DFT results

With transition-state theory on optB88-vdW//r²SCAN+rVV10, we obtain for the reaction RuO4 → RuO4* (in which the surface's Si-N bond parts) at a full inhibitor layer of benzenethiol (bound by PhSH + NH2* → C6H5S* + NH3; 3.4 per nm²), less one molecule per cell, on amorphous Si3N4 with 4.3 NH2 and 4.3 NH per nm² (1.16 nm² cell, gas at 10 Pa) (remark: not checked against measurements; a higher saddle may lie on the way; from a constrained structure, not a true saddle; its edge-sharing tetrahedra may be unusually reactive; one patch of a glass that a learned potential made; other bonds change too; the product can fall back, so it assumes a further step that takes 1 s; the slab has a lower form; with estimated vibrations) a log10 of the net rate per site in s⁻¹ at 150 °C, ignoring competing reactions of -25.8, a log10 of the net rate per site in s⁻¹ at 250 °C, ignoring competing reactions of -20.8 and a log10 of the net rate per site in s⁻¹ at 350 °C, ignoring competing reactions of -18.8.
Calculations on the reaction [C6H4N3]* + Mo(CO)6 → [C6H4N3]Mo(CO)5* + CO at a full inhibitor layer of benzotriazole (bound by benzotriazole + OH* → C6H4N3* + H2O; 3.6 per nm²), less one molecule per cell, on amorphous Al2O3 with 7.2 OH per nm² (1.11 nm² cell, gas at 10 Pa) with transition-state theory on ωB97M-V//r²SCAN+rVV10 (remark: not checked against measurements; an unconfirmed saddle; one patch of a glass that a learned potential made; the slab has a lower form; with estimated vibrations) yield a log10 of the net rate per site in s⁻¹ at 150 °C, ignoring competing reactions of -8.0, a log10 of the net rate per site in s⁻¹ at 250 °C, ignoring competing reactions of -6.5 and a log10 of the net rate per site in s⁻¹ at 350 °C, ignoring competing reactions of -5.5.
Calculations on the reaction BuSH → SBu* + H* (by S-H scission, opening one of the surface's Si-O bonds; BuSH = butanethiol) on amorphous SiO2 functionalized with 4.1 Si-CH3 groups per square nanometer (at a gas pressure of 10 Pa, in a 1.45 nm² simulation cell) with transition-state theory on r²SCAN+rVV10 (remark: this method missed its lab check on sticking probabilities; may include the release of crowding strain; one patch of a glass that a learned potential made; the product can fall back, so it assumes a further step that takes 1 s; the slab may have a lower form) yield a log10 of the net rate per site in s⁻¹ at 150 °C, ignoring competing reactions of -13.1, a log10 of the net rate per site in s⁻¹ at 250 °C, ignoring competing reactions of -13.3, a log10 of the net rate per site in s⁻¹ at 350 °C, ignoring competing reactions of -13.4 and a log10 of the net rate per site in s⁻¹ at 450 °C, ignoring competing reactions of -13.5.
With transition-state theory on optB88-vdW//r²SCAN+rVV10, we obtain for the reaction [C2H3O2]* + Mo(CO)6 → [C2H3O2]Mo(CO)5* + CO at a full inhibitor layer of acetic acid (bound by AcOH → C2H3O2* + ½ H2; 7.4 per nm²) on bare tungsten(110) (at a gas pressure of 10 Pa, in a 1.48 nm² simulation cell) (remark: not checked against measurements; with estimated vibrations) a log10 of the net rate per site in s⁻¹ at 150 °C, ignoring competing reactions of -12.5, a log10 of the net rate per site in s⁻¹ at 250 °C, ignoring competing reactions of -10.6 and a log10 of the net rate per site in s⁻¹ at 350 °C, ignoring competing reactions of -9.3.
Calculations on the reaction [C5H14NSi]* + Ru(EtCp)(dmpd) → dmpd* + [C5H14NSi]Ru(EtCp)* (Ru(EtCp)(dmpd) = (2,4-dimethylpentadienyl)(ethylcyclopentadienyl)ruthenium) at a full inhibitor layer of (dimethylamino)trimethylsilane (bound by SiMe3(NMe2) → SiC5H14N* + ½ H2; 1.9 per nm²) on bare ruthenium(0001) (at a gas pressure of 10 Pa, in a 1.57 nm² simulation cell) with transition-state theory on optB88-vdW//r²SCAN+rVV10 (remark: not checked against measurements; from a constrained structure, not a true saddle; the final products' energy is unknown; with estimated vibrations) yield a log10 of the net rate per site in s⁻¹ at 150 °C, ignoring competing reactions of -42.4, a log10 of the net rate per site in s⁻¹ at 250 °C, ignoring competing reactions of -34.5 and a log10 of the net rate per site in s⁻¹ at 350 °C, ignoring competing reactions of -29.1.
With transition-state theory on optB88-vdW//r²SCAN+rVV10, we obtain for the reaction Ru(EtCp)2 → C14H17Ru* + H* (by C-H scission, on the surface's metal atoms; Ru(EtCp)2 = bis(ethylcyclopentadienyl)ruthenium) at a full inhibitor layer of N,N-dimethylaniline (bound by PhNMe2 → C8H10N* + ½ H2; 2.2 per nm²) on bare TiN(100) (1.78 nm² cell, gas at 10 Pa) (remark: not checked against measurements; a higher saddle may lie on the way; assumes that the H is carried off; its electronic state is in doubt; with estimated vibrations) a log10 of the net rate per site in s⁻¹ at 150 °C, ignoring competing reactions of -26.3, a log10 of the net rate per site in s⁻¹ at 250 °C, ignoring competing reactions of -21.4 and a log10 of the net rate per site in s⁻¹ at 350 °C, ignoring competing reactions of -18.1.
With transition-state theory on r²SCAN+rVV10, we obtain for the reaction [C4H10N]* + HfCp(NMe2)3 → NMe2* + [C4H10N]Hf(C5H5)(NMe2)2 (HfCp(NMe2)3 = (cyclopentadienyl)tris(dimethylamido)hafnium) at a full inhibitor layer of butylamine (bound by BuNH2 → C4H10N* + ½ H2; 6.1 per nm²), less one molecule per cell, on bare copper(111) (at a gas pressure of 10 Pa, in a 1.48 nm² simulation cell) (remark: not checked against measurements; a higher saddle may lie on the way; an inhibitor lifts off the surface, over an unknown barrier; from a constrained structure, not a true saddle; includes a rearrangement of the surface; the top may be a constrained point on the way into the layer; with estimated vibrations) a log10 of the net rate per site in s⁻¹ at 150 °C, ignoring competing reactions of -26.5, a log10 of the net rate per site in s⁻¹ at 250 °C, ignoring competing reactions of -21.9 and a log10 of the net rate per site in s⁻¹ at 350 °C, ignoring competing reactions of -18.8.
With transition-state theory on r²SCAN+rVV10, we obtain for the reaction MoF6 → MoF5* + F* (with one of the surface's O pulled off it and onto the Mo in the product's settled form) on amorphous HfO2 with 6.7 OH per nm² (1.19 nm² cell, gas at 10 Pa) (remark: this method missed its lab check on sticking probabilities; a higher saddle may lie on the way; includes a rearrangement of the surface; one patch of a glass that a learned potential made; other bonds change too) a log10 of the net rate per site in s⁻¹ at 150 °C, ignoring competing reactions of 4.2, a log10 of the net rate per site in s⁻¹ at 250 °C, ignoring competing reactions of 4.2, a log10 of the net rate per site in s⁻¹ at 350 °C, ignoring competing reactions of 4.1 and a log10 of the net rate per site in s⁻¹ at 450 °C, ignoring competing reactions of 4.1.